First-principles data

Crystal; Space group; System; Method; Remark; Result
trigonal ZnCd₂S₂Se; No. 156; +2.25% biaxial (0001) strain at constant perpendicular cell length; DFT-PBEsol; -; "mean nearest-neighbour distance 2.505 Å; shortest S–neighbor distance in the first coordination shell 2.475 Å; distance from sulfur to the furthest atom in its first coordination sphere 2.554 Å"
θ-dinickel silicide; No. 194; -; DFT (LDA); doubtful: the average over energy may be far from the value at the Fermi level itself, and can even change the other way; average DOS within approximately ±0.2 eV of the Fermi level 0.538 states/eV per atom
hexagonal Ni₃SmSi₂; No. 191; -; DFT-PBE; -; "unit-cell parameter a 5.224 Å; c-axis lattice parameter 3.637 Å"
orthorhombic Ti₂SrCaO₆; No. 38; ε_biax = -3% in the (001) plane; DFT-PBE; doubtful; hole effective mass (harmonic mean over directions) 1.354 mₑ